First-principles data

At the r²SCAN level, Nb8Li7O24 (No. 1) shows a DOS effective mass md* of the conduction band of 7.2 m_0, a 300 K effective density of conduction-band states NC of 4.8e+20 cm^-3, an energy difference from the first conduction band to the next with the same spin of 2.58 eV, a spin splitting between the conduction band edges of 2.62 eV, a hole mass of 7.7 m_0 and a hole DOS effective mass of 5.7 m_0.
At the r2SCAN+rVV10 level, PaFrBr6 (No. 166) shows a mean atomic volume of 41 A^3/atom.